Computed values

tetragonal LaCoNiAs2 (lanthanum cobalt nickel arsenide) [I-4m2], (100) slab, slab thickness = 6.1 Å
functional: r2SCAN
total magnetic moment per atom: 0.3 μB per atom

hexagonal Zr2S (zirconium sulfide) [P63/mmc], neutral Kr in an interstitial position (Kr_i), supercell of 24 atoms, under sulfur-rich conditions
functional: PBEsol
energy of formation: 6.8 eV

InNTi2 MAX phase, Pd substituting for Ti (PdTi), 1/16 substitution
functional: r2SCAN
average DOS within approximately ±0.4 eV of the Fermi level: 0.468 states/eV per atom

monoclinic HfS4Se4Sn3 [Cm], sheet, 2 monolayers
functional: HSE06+D3
calculated E_gap: 1.2 eV

MgCuSb [P63mc], (10-10) surface, 11.2 Å film
functional: MS0
average DOS within approximately ±0.2 eV of the Fermi level: 0.186 states/eV per atom

ilmenite-type O3SiZn
functional: HSE06
calculated largest energy gap near the Fermi level: 5.928 eV
calculated energy gap between occupied and unoccupied states: 5.928 eV

orthorhombic ZrNb2VN4 (zirconium niobium vanadium nitride) [Imm2]
functional: optPBE-vdW
remark: doubtful: it includes the strain energy of another functional's geometry
ΔEf: -1.3 eV per atom

hexagonal LaNiSb (lanthanum nickel antimonide) [P63/mmc]
functional: PBEsol+DMFT
highest long-lived on-site d-electron moment in the paramagnetic (PM) phase: 0.050 μB
highest instantaneous on-site magnetic moment of the d electrons: 0.966 μB
effective mass enhancement: 1.151

monoclinic As3Ca2Li8P [Pm]
functional: r2SCAN
directional harmonic mean hole mass ⟨1/mh*⟩⁻¹: 0.383 mₑ
excess enthalpy over a mechanical mixture of R-3m CaLi4P2 and R-3m CaLi4As2: 1.734 meV/atom

orthorhombic InGa4Te7 (indium gallium telluride) [Pmn21], neutral Ga-on-Te antisite defect (GaTe) (site 4 of 4), 24-atom simulation cell, with respect to the elemental phases
functional: LDA
remark: doubtful: it includes the strain energy of another functional's geometry
energy of formation: 0.9 eV

orthorhombic Ba-Ir-Ag-Sn compound Ba2Ir3AgSn4 [C222], Bi substituting for Sn (BiSn) (site 1 of 3), 1/12 substitution
functional: r2SCAN
substitutional energy: 0.5 eV

orthorhombic Zr-Au-Ga compound ZrAuGa [Pnma], (010) slab, slab thickness = 8.0 Å
functional: PET-OMat-S (machine-learned potential)
surface energy per unit area: 1.5 J/m2